Simulation summary

WMoN2(11-20) surface [P3m1], film thickness 4.4 Å by PBE -> avg. NN distance r_NN 1.970 Å, height difference between the highest and lowest nuclei in the film 3.208 Å, shortest nearest-neighbor distance 1.928 Å
SnGeO4(0 0 1) surface [P-421m], film thickness 12.2 Å by PBEsol -> avg. NN distance r_NN 1.933 Å, height difference between the highest and lowest nuclei in the film 10.84 Å, shortest nearest-neighbor distance 1.872 Å
D023 hafnium trialuminide(1 0 0) surface, film thickness 8.0 Å by PBE -> avg. NN distance r_NN 2.833 Å, height difference between the highest and lowest nuclei in the film 6.261 Å, shortest nearest-neighbor distance 2.797 Å
ZrTiN2(10-10) surface [R-3m], film thickness 5.3 Å by LDA -> avg. NN distance r_NN 1.973 Å, height difference between the highest and lowest nuclei in the film 4.176 Å, shortest nearest-neighbor distance 1.898 Å
WSeTe [P63mc], sheet, 3 layers by rVV10 -> avg. NN distance r_NN 2.646 Å, z_max − z_min of the atomic positions 17.26 Å, average layer-to-layer distance 6.866 Å
silver (Ag), (111) thin film, ~12 Å thick, outermost Ag replaced by Cu by PBEsol -> avg. NN distance r_NN 2.680 Å, z_max − z_min of the atomic positions 8.772 Å, substituent–host NN distance in the slab 2.634 Å
Ga4AlAs4Sb [Cm], (010) surface, 8.1 Å film by PBEsol -> avg. NN distance r_NN 2.457 Å, height difference between the highest and lowest nuclei in the film 7.069 Å, shortest nearest-neighbor distance 2.425 Å
YAgPb [P-62m], (10-10) surface, 13.1 Å film by PBE -> avg. NN distance r_NN 3.006 Å, height difference between the highest and lowest nuclei in the film 11.57 Å, shortest nearest-neighbor distance 2.869 Å
MgIn, (110) thin film, ~9 Å slab cut parallel to {100} of the cubic parent structure, with Cd occupying the outermost In sites by PBEsol -> avg. NN distance r_NN 3.128 Å, z_max − z_min of the atomic positions 6.904 Å, substituent–host NN distance in the slab 3.109 Å
HfW2TiO8(0 1 0) surface [Cmmm], film thickness 10.3 Å by PBEsol -> avg. NN distance r_NN 1.957 Å, height difference between the highest and lowest nuclei in the film 9.949 Å, shortest nearest-neighbor distance 1.852 Å
Ga2Al2SiO8(0 0 1) surface [C2/m], film thickness 7.5 Å by PBE -> avg. NN distance r_NN 1.814 Å, height difference between the highest and lowest nuclei in the film 6.853 Å, shortest nearest-neighbor distance 1.758 Å
GeBiSbTe4 [R3m], free-standing 2D crystal, 2 monolayers by rev-vdW-DF2 -> avg. NN distance r_NN 3.007 Å, z_max − z_min of the atomic positions 25.13 Å, average layer-to-layer distance 13.95 Å